Computed values

r2SCAN+rVV10//rev-vdW-DF2 run on reaction SiC(CH3)(CHC(CH3)(O))(O)* → acac* + Si* on Rh(100), acac: acetylacetonate (remark: not checked against measurements) finished: reaction energy (each species adsorbed separately) = -1.48 eV
optB88-vdW//rev-vdW-DF2 run on HCOOH* → COOH* + H* on Ru(10-15) at a DMPD precoverage of 1.2 nm⁻², 1.69 nm² cell, dmpd: 2,4-dimethylpentadienyl (remark: not checked against measurements) finished: reaction energy (each species adsorbed separately) = -0.51 eV
r2SCAN+rVV10//rev-vdW-DF2 run on H2O2* → 2 OH* on Cp-precovered Ir(111) (1.9 Cp/nm²), 1.61 nm² cell (remark: not checked against measurements; the layer has a lower arrangement that the search missed) finished: reaction energy (each species adsorbed separately) = -2.74 eV
r2SCAN+rVV10//rev-vdW-DF2 run on the reaction Al(C2H5)2(dmap)* → Al(C2H5)(dmap)* + C2H5* on Al-terminated Ni2Al3(10-11), dmap: 1-dimethylamino-2-propoxide (remark: this method puts whole depositions too far uphill) finished: reaction energy (each species adsorbed separately) = -0.64 eV
optB88-vdW//rev-vdW-DF2 run on elementary step CH3CH(CH2)CH3* → CH3C(CH2)CH3* + H* at the Al/Ru-terminated (110) surface of RuAl (remark: not checked against measurements) finished: reaction energy (each species adsorbed separately) = -0.42 eV
RPBE//rev-vdW-DF2 run on surface scission of the Co–CH3N(CH3)CH2CHN(CH3)CH3 bond, Co(CH3N(CH3)CH2CHN(CH3)CH3)* → Co* + CH3N(CH3)CH2CHN(CH3)CH3*, on CoSi2(110) with mixed Co/Si termination (remark: this method puts whole depositions too far uphill) finished: reaction energy (each species adsorbed separately) = -0.53 eV
optB88-vdW//rev-vdW-DF2 run on H2O* + Cl* → HCl* + OH* step on the (0001) surface of Ti5Si3 with mixed Si/Ti termination (remark: not checked against measurements; the program warned about an electronic state) finished: reaction energy (each species adsorbed separately) = 0.85 eV
rev-vdW-DF2//r2SCAN+rVV10 run on (101) surface of α-cristobalite SiO2 with 4.9 Q³ silanols per nm², reaction O-AlMe(OiPr)* + NH2 → O-AlMe(OCMe2)* + NH3 (hydrogen abstraction by a radical; following O-H* + AlMe2(OiPr) → O-AlMe(OiPr)* + CH4; the grafted Al is bonded to one O and one OH of the surface), 1.63 nm² cell (remark: not checked against measurements) finished: reaction energy (from the separated reactants to the separated products, at the best site found) = -0.74 eV
rev-vdW-DF2 on r2SCAN+rVV10 geometries run on a-SiBCN (8 at.% H, Si28B24N54C8H10 supercell), reaction B-C + CH3OH → B-OCH3 + H-C of one molecule with one B-C bond, lowest found in a search over such bonds (remark: the same calculation in r2SCAN+rVV10 missed its lab check on reaction energies; the glass is a bond-switching model; this glass's gap and easiest reactions may be those of defects; the attacked bond doesn't fully break) finished: reaction energy (from the free gas and the empty glass, negative if favourable) = -2.22 eV